Calculated properties

r²SCAN predicts that PdNdAs [P63/mmc] has an ε″ (interband, 0.5 eV) of 8.1, an ε″ (interband, 0.75 eV) of 2.7, an ε″ (interband, 1 eV) of 2.4, an ε″ (interband, 1.25 eV) of 10, an ε″ (interband, 1.5 eV) of 31 and an ε″ (interband, 2 eV) of 21. r²SCAN predicts that Sc2Ru5AlB2 [P4/mbm] has an optical reflectivity R at 450 nm of 42 %, an optical reflectivity R at 550 nm of 36 %, an optical reflectivity R at 633 nm of 48 % and an optical reflectivity R at 650 nm of 49 %. r2SCAN+U+rVV10 shifted to the HSE06 gap predicts that Cr2CsCl6 [P-31m] has a long-wavelength limit of the optical refractive index n_∞ of 2.38, a high-frequency relative permittivity of 5.66, a n at 589 nm of 1.80, a double refraction at long wavelengths of 1.438, a Δn at 589 nm of 0.214 and an optical absorption edge at 1 μm⁻¹ (direct transitions only) of 0.56 eV. r2SCAN+rVV10 predicts that C26H36Al2Cl6N2 [P-1] has a main component V_zz of the EFG tensor at N of -5.74 ×10²¹ V/m², an EFG asymmetry (N) of 0.36, an abs(C_Q) for N of 2.84 MHz, a max. NQR freq. (N) of 2.39 MHz, a main component V_zz of the EFG tensor at Al of 1.98 ×10²¹ V/m² and an EFG asymmetry (Al) of 0.20. r2SCAN+rVV10 predicts that Bi2LaSrS6 [P21/c] has a mean atoms-in-molecules (AIM) charge on Sr of 1.57 e, a mean atoms-in-molecules (AIM) charge on La of 1.92 e, a mean atoms-in-molecules (AIM) charge on Bi of 1.31 e and a mean atoms-in-molecules (AIM) charge on S of -1.02 e. r²SCAN predicts that Ag2RhMg3 [P4/mmm] has a 4d orbital population per Rh atom (occupied states) of 8.9, an occupied Rh 4d band center relative to the Fermi level of -1.97 eV, a 4d orbital population per Ag atom (occupied states) of 9.9 and an occupied Ag 4d band center relative to the Fermi level of -5.33 eV. r²SCAN gives Zn5Ag6Mg [Immm] a colour parameter L* of 83, an a* coordinate in CIELAB color space of 11, a b* (CIELAB color) of 3 and a chroma C* of 12. r2SCAN+rVV10 shifted to the HSE06 gap predicts that SrAg2Rb2Br6 [C2/m] has an optical absorption edge at 1 μm⁻¹ (direct transitions only) of 4.08 eV, a computed optical absorption onset relative to E_g of 0.30 eV, an optical absorption edge at 10 μm⁻¹ (direct transitions only) of 4.83 eV, an α at 589 nm (direct transitions only) of 0.00 per μm and a theoretical maximum power conversion efficiency of a 0.5 μm thick solar cell from direct absorption of 0.0 %. HSE06 gives Hg2AgBr5 [Cm] a computed minimum direct band gap of 2.46 eV, a computed band-gap energy (incl. SOC) of 1.90 eV and a computed E_g^dir (with SOC) of 2.42 eV. r2SCAN shifted to the HSE06 gap + spin-orbit coupling gives FrK2TaPo4 [I-42m] a long-wavelength limit of the optical refractive index n_∞ of 2.55, a high-frequency relative permittivity of 6.48, a n at 589 nm of 2.90, a double refraction at long wavelengths of 0.037, a Δn at 589 nm of 0.105 and an optical absorption edge at 1 μm⁻¹ (direct transitions only) of 1.25 eV. r2SCAN + spin-orbit coupling predicts that TlAgAt2 [I4/mcm] has a r2SCAN band gap with spin-orbit coupling of 0.91 eV. r²SCAN gives ThFe2Si2 [I4/mmm] a bulk modulus B_0 of 126 GPa. r²SCAN gives Al11Zr5 [P4mm] an ε″ (interband, 3 eV) of 19 and an ε″ (interband, 5 eV) of 13. r²SCAN predicts that WOsCsO6 [Imma] has a 5p orbital population per Cs atom (occupied states) of 6.0, an occupied Cs 5p band centre relative to the VBM of -7.73 eV, a 5d orbital population per Os atom (occupied states) of 5.2, an occupied Os 5d band centre relative to the VBM of -4.56 eV, a 5d orbital population per W atom (occupied states) of 3.1 and an occupied W 5d band centre relative to the VBM of -5.78 eV. r²SCAN predicts that In2Pd4Hf3 [P-3m1] has an unscreened Drude plasma energy of 2.32 eV, a minimum unscreened plasma energy over polarizations of 2.10 eV, a ħω of the lowest plasmon of 12.45 eV, a Q_LSP (−ε′/ε″) at 633 nm of 0.07, a solar absorptivity of the opaque material of 44 % and a daylight transmission at 10 nm thickness of 33 %. r2SCAN+rVV10 predicts that GaGeTe3 [Cmc21] (remark: elastically unstable) has a calculated density of 5.88 g/cc.